First-principles data

antiparallel bilayer of WSi2N4 with its upper layer shifted 7/12 of the cell's long diagonal from AbBcBbA AcCbCcA stacking, sites lettered from the bottom, anions in capitals, AbBcBbA BaAcAaB is at 1/3 / r2SCAN+rVV10 (remark: not checked against measurements) / energy relative to AbBcBbA BaAcAaB stacking: 40.97 meV per unit cell / interlayer spacing d (between the facing atomic planes): 3.130 Å
antiparallel bilayer of MoSi2N4 with its upper layer shifted 5/6 of the cell's long diagonal from AbBcBbA AcCbCcA stacking, sites lettered from the bottom, anions in capitals, AbBcBbA BaAcAaB is at 1/3 / r2SCAN+rVV10 (remark: not checked against measurements) / energy relative to AbBcBbA BaAcAaB stacking: 59.70 meV per unit cell / interlayer spacing d (between the facing atomic planes): 3.274 Å
antiparallel bilayer of WSi2N4 on MoSi2N4 in AbBcBbA AcCbCcA stacking, bottom-up stacking notation, uppercase anions, strained into a commensurate 1×1 cell / optB86b-vdW (remark: not checked against measurements; sensitive to the choice of valence shells) / energy relative to AbBcBbA BaAcAaB stacking: 75.04 meV per unit cell / interlayer spacing d (between the facing atomic planes): 3.446 Å